| Formula | Space group | Method | Volume [Å^3/atom] |
|---|---|---|---|
| O5Sn3Zn2 | R-3m | DFT (PBEsol) | 13.1 |